| crystal | symmetry | system | theory | remark | result |
|---|---|---|---|---|---|
| CuPt-ordered Ga₀.₅Al₀.₅As(11-20) | R3m, No. 160 | 16.0 Å film | LDA | doubtful: it includes the strain energy of another functional's geometry | surface formation energy 0.86 J m⁻² |
| ordered Mg₀.₅Zn₀.₅O | R-3m, No. 166 | substitutional Cu impurity at the Zn site (Cu_Zn), under +1% of biaxial strain in the (0001) plane ({111} on the underlying cubic axes), 1 in 7 | MACE-MPA-0 (machine-learned potential) | - | substitution energy 2.11 eV |
| PtPdSi₂(100) | Pmn2₁, No. 31 | 3.6 Å film | PBE | doubtful | near-Fermi-level density of states (DOS, window half-width ≈ 0.4 eV) 0.547 states/eV per atom |
| Pb4HfZrSn2O12 | Amm2 | - | WC | - | theoretical bandgap 2.30 eV |